Calculated properties

Compound; System; Theory; Remark; Quadrupole coupling C_Q of ¹¹⁵In [MHz]
low-density non-crystalline InGaZnO₄ (mass density 4.75 g/cm³); "In atom (bonded to 5 O; 3.98 Å from the defect) at an O vacancy holding two H (charge +2; as one H on metal and a hydroxyl; the missing O was bonded to 1 In, 1 Ga and 1 Zn; nearest metals Ga at 1.8 Å, In at 2.1 Å, Zn at 2.6 Å, Ga at 3.1 Å and Zn at 3.8 Å)"; LAK on r²SCAN geometries; "such values missed their lab check, which had only other elements; a learned potential made the glass"; 418